DFT results

Q: What does HSE06 hybrid DFT give for tetragonal Ca2PtPd3Si4 (P-4m2, #115)?
A: The electronic density of states near the Fermi level (within about 0.4 eV) is 0.367 states/eV per atom.